In3Na2RbI6 in #12 was studied in r2SCAN+rVV10, where its mean Rb Bader volume equals 29.1 Å³, its mean Na Bader volume equals 10.7 Å³, its mean In Bader volume equals 33.6 Å³ and its mean I Bader volume equals 54.3 Å³.
Within r2SCAN+rVV10, PdBa2 in #160 is found to have a mean Ba Bader volume of 45.9 Å³ and a mean Pd Bader volume of 42.8 Å³.
Within r2SCAN+rVV10, C4H9ClN2 in #15 is found to have a mean C Bader volume of 8.6 Å³, a mean H Bader volume of 4.7 Å³, a mean N Bader volume of 16.6 Å³ and a mean Cl Bader volume of 32.3 Å³.
HgBa2O2At2 in #12 was studied in r2SCAN+rVV10, where its mean Ba Bader volume equals 26.9 Å³, its mean Hg Bader volume equals 24.8 Å³, its mean O Bader volume equals 15.9 Å³ and its mean At Bader volume equals 49.3 Å³.
Within DFT-r2SCAN, In3IrRh2 in #65 is found to have a mean Rh Bader volume of 17.8 Å³, a mean Ir Bader volume of 20.3 Å³ and a mean In Bader volume of 14.4 Å³.
Within DFT-r2SCAN, ZrZnBi2O6 in #146 is found to have a mean Bi Bader volume of 18.8 Å³, a mean Zn Bader volume of 9.5 Å³, a mean Zr Bader volume of 10.3 Å³ and a mean O Bader volume of 13.5 Å³.
Within DFT-r2SCAN, MoWVTa in #216 is found to have a mean Ta Bader volume of 15.7 Å³, a mean V Bader volume of 11.0 Å³, a mean W Bader volume of 19.0 Å³ and a mean Mo Bader volume of 16.7 Å³.
Within DFT-r2SCAN, Sc6GeAs2Se3 in #12 is found to have a mean Sc Bader volume of 11.3 Å³, a mean Ge Bader volume of 30.1 Å³, a mean As Bader volume of 29.9 Å³ and a mean Se Bader volume of 29.9 Å³.
Within DFT-r2SCAN, Al4Fe2Y3 in #2 is found to have a mean Y Bader volume of 16.5 Å³, a mean Fe Bader volume of 21.0 Å³ and a mean Al Bader volume of 20.3 Å³.
Within DFT-r2SCAN, Pd3In7 in Im-3m is found to have a mean Pd Bader volume of 20.6 Å³ and a mean In Bader volume of 21.8 Å³.
Zn5Ir2Ba in #71 was studied in DFT-r2SCAN, where its mean Ba Bader volume equals 27.8 Å³, its mean Ir Bader volume equals 25.4 Å³ and its mean Zn Bader volume equals 17.0 Å³.
NH4InI4 in #88 was studied in r2SCAN+rVV10, where its mean N Bader volume equals 15.4 Å³, its mean H Bader volume equals 3.4 Å³, its mean In Bader volume equals 20.5 Å³ and its mean I Bader volume equals 52.4 Å³.
TaThLa2O6Cl3 in #6 was studied in DFT-r2SCAN, where its mean La Bader volume equals 17.8 Å³, its mean Th Bader volume equals 17.7 Å³, its mean Ta Bader volume equals 9.3 Å³, its mean O Bader volume equals 12.1 Å³ and its mean Cl Bader volume equals 24.7 Å³.
Within DFT-r2SCAN, Zn5Ir4 in #139 is found to have a mean Ir Bader volume of 17.1 Å³ and a mean Zn Bader volume of 11.0 Å³.
Within DFT-r2SCAN, SnAg2La in #225 is found to have a mean La Bader volume of 21.6 Å³, a mean Ag Bader volume of 22.4 Å³ and a mean Sn Bader volume of 27.0 Å³.
Within DFT-r2SCAN, CBTS in #152 is found to have a mean Ba Bader volume of 26.2 Å³, a mean Cu Bader volume of 14.9 Å³, a mean Sn Bader volume of 18.9 Å³ and a mean S Bader volume of 27.4 Å³.
Within DFT-r2SCAN, Al2ZrB6 in #191 is found to have a mean Zr Bader volume of 11.4 Å³, a mean Al Bader volume of 4.7 Å³ and a mean B Bader volume of 10.3 Å³.
pseudowollastonite-type barium germanate was studied in DFT-r2SCAN, where its mean Ba Bader volume equals 25.2 Å³, its mean Ge Bader volume equals 8.7 Å³ and its mean O Bader volume equals 18.2 Å³.
Within r2SCAN+rVV10, C8H17N5O2 in #2 is found to have a mean C Bader volume of 7.1 Å³, a mean H Bader volume of 5.1 Å³, a mean O Bader volume of 15.9 Å³ and a mean N Bader volume of 15.9 Å³.
Within DFT-r2SCAN, RbCsSiO3 in #12 is found to have a mean Cs Bader volume of 34.2 Å³, a mean Rb Bader volume of 25.5 Å³, a mean Si Bader volume of 3.1 Å³ and a mean O Bader volume of 18.3 Å³.
Within r2SCAN+U+rVV10, Rb2CaNiCl6 in R-3m is found to have a mean Rb Bader volume of 29.0 Å³, a mean Ca Bader volume of 12.3 Å³, a mean Ni Bader volume of 10.1 Å³ and a mean Cl Bader volume of 31.2 Å³.
ZnLi4Cl6 in #9 was studied in DFT-r2SCAN, where its mean Li Bader volume equals 3.9 Å³, its mean Zn Bader volume equals 12.1 Å³ and its mean Cl Bader volume equals 35.2 Å³.
Within DFT-r2SCAN, Ti5Si in #189 is found to have a mean Ti Bader volume of 14.7 Å³ and a mean Si Bader volume of 23.2 Å³.
Pd3IrSr2As4 in #115 was studied in DFT-r2SCAN, where its mean Sr Bader volume equals 17.9 Å³, its mean Ir Bader volume equals 22.7 Å³, its mean Pd Bader volume equals 19.6 Å³ and its mean As Bader volume equals 20.0 Å³.